Simulation summary

amorphous Ge36Te64; r2SCAN with HSE06's shift (remark: a learned potential made the glass); refractive index at 1550 nm 4.511